{"compound": "trigonal Zr3NbSn2C2", "space_group": "P3m1", "method": "r2SCAN meta-GGA", "nearest-neighbour Nb–C distance [Å]": 2.24, "nearest-neighbour Zr–C distance [Å]": 2.30, "nearest-neighbour Nb–Sn distance [Å]": 2.98, "nearest-neighbour Zr–Sn distance [Å]": 3.09}
{"compound": "hexagonal Hf2Ir3Al", "space_group": "P63/mmc", "method": "r2SCAN meta-GGA", "avg. Bader vol. (Hf) [Å3]": 13.3, "avg. Bader vol. (Ir) [Å3]": 22.0, "avg. Bader vol. (Al) [Å3]": 5.1}
{"compound": "monoclinic BaSiP2", "space_group": "C2/c", "method": "r2SCAN+rVV10", "electron effective mass m* [mₑ]": 0.41}
{"compound": "tetragonal CaPd6Bi", "space_group": "P4/mmm", "method": "r2SCAN meta-GGA", "nearest-neighbour Pd–Bi distance [Å]": 2.86, "shortest Pd–Pd bond length [Å]": 2.86, "nearest-neighbour Ca–Pd distance [Å]": 2.90}
{"compound": "monoclinic Cu6Zn2Sn", "space_group": "C2/m", "method": "r2SCAN meta-GGA", "maximum ρλ over the transport axes [×10⁻¹⁶ Ω m²]": 9.84}
{"compound": "rhombohedral MnSc3Hf3N8", "space_group": "R-3m", "method": "HSE06 hybrid DFT", "calculated band gap [eV]": 0.00}
{"compound": "trigonal Ba3In2SnBi6", "space_group": "P-3m1", "method": "r2SCAN+rVV10", "nearest-neighbour Sn–Bi distance [Å]": 3.12, "nearest-neighbour In–Bi distance [Å]": 3.26, "nearest-neighbour Ba–Bi distance [Å]": 3.57}
{"compound": "orthorhombic Sr2Au3Al", "space_group": "Pmm2", "method": "r2SCAN meta-GGA", "color coordinate L*": 75, "a* value": 5, "color parameter b*": -2, "C*_ab": 5}